Calculated properties

| formula | case | functional | remark | ΔG of the product complex vs. separated reactants (25 °C) [kJ mol⁻¹] |
|---|---|---|---|---|
| the aqueous cleavage of the Sn-N bond of SnF3-NHSn(OH)3 (a cluster model of the oxidised surface of a nitride of Sn) by H2O2 (keeping its O-O bond) | 3 further explicit waters, etchant at 1 mol/L, a path on which the metal first binds the new group | PBE0-D3(BJ)/SMD//B3LYP-D4 | this method missed its lab check; includes the metal's uptake of water; the metal may hold too few waters; forms with a further bridge, which can be much lower, were left out | -162.8 |
| the aqueous cleavage of the Si-C bond of SiF3-CH3 (a cluster model of a low-k organosilicate) by HF | 3 further explicit waters, etchant at 1 mol/L, associative path | ωB97M-V/C-PCM//B3LYP-D4 | this method missed its lab check | -72.4 |
| aqueous-phase F⁻ attack that cleaves the Si–N bond of the SiN_x model cluster Si(NH2)3-NH2 | 1 explicit waters beyond the reactants, c(etchant) = 1 mol/L, associative | ωB97M-V/SMD//B3LYP-D4 | this method missed its lab check; with so few waters the separated reactants lie too high, so the etchant seems too reactive | -19.8 |
| the aqueous cleavage of the Si-Ge bond of SiF3-GeH3 (a cluster model of SiGe) by HF | 3 further explicit waters, etchant at 1 mol/L, associative path | DLPNO-CCSD(T)/CBS//B3LYP-D4 plus ωB97M-V/SMD solvation | this method missed its lab check | -85.7 |
| HF2⁻-mediated Y–O bond cleavage in the Y(OH)2(H2O)-OSi(OH)3 cluster model of yttrium silicate in aqueous solution | explicit solvation by 3 further H2O, 1 mol dm⁻³ etchant, mechanism in which the metal first coordinates the new ligand | LC-ωPBE-D3(BJ)/SMD//B3LYP-D4 | this method missed its lab check; includes the metal's uptake of water; the metal may hold too few waters; forms with a further bridge, which can be much lower, were left out | -84.4 |
| H2PO4⁻-promoted Si–O bond hydrolysis of the SiO2 cluster model SiF3-OSiH3 in water | 3 added explicit waters, c(etchant) = 1 mol/L, along the associative path | LC-ωPBE-D3(BJ)/SMD//B3LYP-D4 | this method missed its lab check | -6.9 |
| aqueous Hf(OH)2F-OHf(OH)3 + H3PO4 reaction (Hf–O cleavage, HfO2 cluster model) | explicit solvation by 3 further H2O, 1 mol dm⁻³ etchant, mechanism in which the metal first coordinates the new ligand | ωB97M-V/C-PCM//B3LYP-D4 | this method missed its lab check; includes the metal's uptake of water; the metal may hold too few waters; forms with a further bridge, which can be much lower, were left out | -164.5 |
| aqueous-phase Si–O bond cleavage of Si(NH2)(OH)2–OSiH3 (silicon oxynitride cluster) by HF2⁻ in the presence of NH4⁺ | microsolvated by 3 additional H2O, c(preassociated etchant) = 1 mol/L, associative path | LC-ωPBE-D3(BJ)/SMD//B3LYP-D4 | this method missed its lab check | -20.5 |
| Sn–O bond cleavage in the tin silicate cluster model Sn(OH)3–OSi(OH)3 by aqueous H2O2 with the reagent's O–O bond left intact | explicit solvation by 3 further H2O, 1 mol dm⁻³ etchant, mechanism in which the metal first coordinates the new ligand | PBE0-D3(BJ)/SMD//B3LYP-D4 | this method missed its lab check; includes the metal's uptake of water; the metal may hold too few waters; forms with a further bridge, which can be much lower, were left out | -14.0 |